At the r²SCAN level, a (110)-oriented surface of cubic TbNi4Au (F-43m) (half a plane of Ni termination above TbNi2Au) (remark: 4f moments left out) shows a local magnetic moment of the topmost Ni atoms of 0.63 Bohr magnetons. According to r²SCAN, a (010)-oriented surface of orthorhombic MnCoAl12 (Amm2) (4 Al termination above MnCoAl4) has a local magnetic moment of the topmost Mn atoms of 2.25 Bohr magnetons. At the r2SCAN+U level, the (001) surface of Th2S3-type Ti2O3 (Pnma) (ending in TiO over O) shows a local magnetic moment of the topmost Ti atoms of 0.51 Bohr magnetons. According to r²SCAN, a (110)-oriented surface of monoclinic Ti6In2O (C2/m) (TiIn termination above 2 Ti) has a local magnetic moment of the topmost Ti atoms of 0.47 Bohr magnetons. At the r²SCAN level, a (001)-oriented surface of orthorhombic Fe5Ga (Cmmm) (half a plane of Fe termination above Fe2Ga) shows a local magnetic moment of the topmost Fe atoms of 2.95 Bohr magnetons. According to r²SCAN, a (110)-oriented surface of half-Heusler MnAuSb (MnAuSb termination above MnAuSb) has a local magnetic moment of the topmost Mn atoms of 4.24 Bohr magnetons. According to r²SCAN, a (110)-oriented surface of tetragonal FeSnRuO6 (P4_2nm) (3 O termination above Fe2Sn2Ru2O6) has a local magnetic moment of the topmost Ru atoms of 1.17 Bohr magnetons. At the r2SCAN+U level, a (001)-oriented surface of monoclinic MnVF5 (C2/c) (half a plane of MnF termination above F) shows a local magnetic moment of the topmost Mn atoms of 4.11 Bohr magnetons and a local magnetic moment of the topmost V atoms of 1.48 Bohr magnetons. At the r2SCAN+U level, a (001)-oriented surface of monoclinic iron(III) selenate (Fe2(SeO4)3) (P2_1/c) (O termination above O and 2 O) shows a local magnetic moment of the topmost Fe atoms of 3.90 Bohr magnetons. According to r2SCAN+U, a (101)-oriented surface of sarcopside-type nickel(II) phosphate (2 O termination above P) has a local magnetic moment of the topmost Ni atoms of 1.63 Bohr magnetons. At the r²SCAN level, a (101)-oriented surface of orthorhombic manganese tetraboride (MnB4) (Pnnm) (B termination above B and Mn) shows a local magnetic moment of the topmost Mn atoms of 0.54 Bohr magnetons. At the r²SCAN level, the (001) surface of CaCuCrS3 (P21/m) (ending in S over S and Cr) shows a local magnetic moment of the topmost Cr atoms of 2.78 Bohr magnetons. At the r²SCAN level, a (001)-oriented surface of TiNiSi-type MnCoSi (Mn termination above Si) shows a local magnetic moment of the topmost Mn atoms of 3.76 Bohr magnetons and a local magnetic moment of the topmost Co atoms of 1.05 Bohr magnetons. According to r²SCAN, a (11-1)-oriented surface of monoclinic SrCeI4 (C2/c) (half a plane of I termination above I) has a local magnetic moment of the topmost Ce atoms of 1.56 Bohr magnetons. At the r²SCAN level, the (110) surface of IrF4 (Fdd2) (ending in half a plane of F over half a plane of F and F) shows a local magnetic moment of the topmost Ir atoms of 0.43 Bohr magnetons. According to r²SCAN, the (001) surface of LaCr2Si2C (P4/mmm) (ending in half a plane of La over Si) has a local magnetic moment of the topmost Cr atoms of 1.62 Bohr magnetons. According to r²SCAN, a (001)-oriented surface of monoclinic AgMn(PO4)2 (C2/m) (half a plane of Ag termination above O) has a local magnetic moment of the topmost Ag atoms of 0.33 Bohr magnetons and a local magnetic moment of the topmost Mn atoms of 2.41 Bohr magnetons. At the r²SCAN level, a (123)-oriented surface of orthorhombic lithium copper vanadate (O termination above half a plane of Li, V, 2 O, O, O, LiCu2 and O) shows a local magnetic moment of the topmost Cu atoms of 0.60 Bohr magnetons. At the r²SCAN level, a (100)-oriented surface of orthorhombic Cu2NiF5 (Cmcm) (Cu2NiF5 termination above Cu2NiF5) shows a local magnetic moment of the topmost Cu atoms of 0.37 Bohr magnetons and a local magnetic moment of the topmost Ni atoms of 1.66 Bohr magnetons. According to r2SCAN+U, the (10-10) surface of SrMgCoF6 (P-31c) (ending in half a plane of Sr2F4 over MgCo) has a local magnetic moment of the topmost Co atoms of 2.55 Bohr magnetons. At the r²SCAN level, the (111) surface of GdIn3 (Pm-3m) (ending in GdIn3 over GdIn3) shows a local magnetic moment of the topmost Gd atoms of 7.25 Bohr magnetons. At the r2SCAN+U level, a (001)-oriented surface of triclinic MnSnF4 (P-1) (Sn termination above 2 F) shows a local magnetic moment of the topmost Mn atoms of 4.22 Bohr magnetons. At the r²SCAN level, the (100) surface of Hf2MnCo (P4/mmm) (ending in half a plane of Hf over MnCo) shows a local magnetic moment of the topmost Co atoms of 0.96 Bohr magnetons. At the r2SCAN+U level, a (100)-oriented surface of pyroxmangite (manganese metasilicate) (O (out of MnO3) termination above Mn (out of MnO), O (out of MnO), MnO2 (out of MnO3) and Si) shows a local magnetic moment of the topmost Mn atoms of 3.85 Bohr magnetons.